Crystal & Symmetry & Method & Formation energy [eV per atom] \\
\hline
Ba1 Cu2 O3 & P4$_3$2$_1$2 & r2SCAN+U & -1.52 \\